We ran optB86b-vdW on a bilayer of GaSe-type Ga2SSe (S-Ga-Ga-Se from the bottom) on H-MoTe2 in AbA AccA stacking (stacking written from the bottom layer up, anion sites capitalized, lattice mismatch fully accommodated by strain) (remark: not checked against measurements; sensitive to the choice of valence shells) and found that its energy relative to AbA BaaB stacking is 72.88 meV per unit cell and its interlayer distance between facing atomic planes is 3.929 Å.
We ran hybrid DFT (HSE06) on interstitial C in cubic Sc2O3 (Ia-3) (remark: a lower state may be missing; the host's gap may be too narrow; this method missed its lab check) and found that its (-1/-2) level relative to the valence band maximum is 4.46 eV and its (-1/-2) level's depth below the conduction band minimum is 1.25 eV.
We ran DFT (r2SCAN) on Si migration by the vacancy mechanism in MoC (P-6m2) (on Mo's site, paired with a vacancy of Mo) (remark: not checked against measurements; activation energies built on it missed their lab check) and found that its migration energy in the (001) plane is 2.88 eV, its E$_m$ (3D), upper bound is 3.57 eV and its maximum saddle-point energy of the dopant-moving jumps, with the lowest dopant–vacancy pair as zero is 0.79 eV.
We ran r2SCAN on HSE06 geometries on Zn-site Mo in B4 ZnO (charge +3, spin 1/2, about Cs symmetry, nucleus: O with 3 Zn at 1.95 to 1.98 Å and 1 Mo at 2.16 Å, 2.16 Å from the atom with the most spin) and found that its spin density integrated over the atom's Voronoi cell is 0.018 electrons.